First-principles data

Compound & Theory & Remark & Result \\
\hline
one adsorbed Bi atom on an Ta(100) substrate & r2SCAN+rVV10 & this method missed its lab check on barriers & hopping diffusion barrier in the easiest direction 1.766 eV \\
a single Au adatom on Ni(111) under 1.5% of biaxial compression & RPBE & not checked against measurements & hopping diffusion barrier in the easiest direction 0.069 eV \\
adsorbed W monomer on O-modified Ru(0001) (¼ ML O) & RPBE & not checked against measurements; the search for paths was incomplete; the adatom is metastable, as it's lower once it enters or rearranges the surface; it may sink or react before it hops; the added element's arrangement is assumed & hopping diffusion barrier in the easiest direction 1.686 eV \\
In/NiSi(010) (single adatom, clean surface, Pnma setting with b shortest) & rev-vdW-DF2 & the same calculation in r2SCAN+rVV10 missed its lab check on barriers; probably depends on the cell's size; the thin slab distorts; the surface is metastable, as it has a lower form & hopping diffusion barrier in the easiest direction 0.430 eV; hopping diffusion barrier in the second easiest direction 0.578 eV \\
isolated Ir adatom on strained Ti(0001) (in-plane ε$_{xx}$ = ε$_{yy}$ = −3%) & PBEsol & not checked against measurements; a lower site may have been missed; probably depends on the cell's size; the program warned about an electronic state; the clean slab's structure differs between functionals & hopping diffusion barrier in the easiest direction 0.338 eV \\
one adsorbed B atom on an Al(110) substrate & RPBE & the same calculation in r2SCAN+rVV10 missed its lab check on barriers & hopping diffusion barrier in the easiest direction 0.593 eV; hopping diffusion barrier in the second easiest direction 0.948 eV \\
a single Co adatom on Cu(100) with a quarter monolayer of S & r2SCAN+rVV10 & not checked against measurements; the added element's arrangement is assumed & hopping diffusion barrier in the easiest direction 0.896 eV \\
single W atom adsorbed on a pseudomorphic Ru bilayer on Ir(111) & PBEsol & not checked against measurements; the added element's arrangement is assumed & hopping diffusion barrier in the easiest direction 0.609 eV \\
single N adatom on 1L-MoSe$_{2}$ & HSE06//r2SCAN+rVV10 & the same calculation in r2SCAN+rVV10 missed its lab check on barriers; the adatom is metastable, as it's lower once it enters or rearranges the surface; it may sink or react before it hops & hopping diffusion barrier in the easiest direction 1.515 eV \\
one adsorbed B atom on an Pt(111) substrate & RPBE & the same calculation in r2SCAN+rVV10 missed its lab check on barriers & hopping diffusion barrier in the easiest direction 0.495 eV \\
individual nitrogen atom on a bare (0001)-oriented alpha-Al$_{2}$O$_{3}$ substrate & r2SCAN+rVV10 & this method missed its lab check on barriers; the search for paths was incomplete; assumes that the spin changes freely along the path & hopping diffusion barrier in the easiest direction 0.878 eV \\
a single In adatom on bare TiN(111), ending in Ti & RPBE & the same calculation in r2SCAN+rVV10 missed its lab check on barriers; the program warned about an electronic state; the slab's magnetism may be an artefact & hopping diffusion barrier in the easiest direction 0.072 eV \\
one adsorbed F atom on an Zn(0001) substrate & RPBE & the same calculation in r2SCAN+rVV10 missed its lab check on barriers & hopping diffusion barrier in the easiest direction 0.091 eV \\
a single Fe adatom on Ag(100) & r2SCAN+rVV10 & this method missed its lab check on barriers & hopping diffusion barrier in the easiest direction 0.609 eV; barrier for exchange with a surface atom 0.443 eV \\
a single V adatom on Rh(110) & RPBE & the same calculation in r2SCAN+rVV10 missed its lab check on barriers; the adatom is metastable, as it's lower once it enters or rearranges the surface; functionals disagree on its spin & hopping diffusion barrier in the easiest direction 0.118 eV; hopping diffusion barrier in the second easiest direction 1.199 eV; barrier for exchange with a surface atom 0.152 eV \\
one adsorbed H atom on an Hf(0001) substrate & PBEsol & the same calculation in r2SCAN+rVV10 missed its lab check on barriers & hopping diffusion barrier in the easiest direction 0.285 eV \\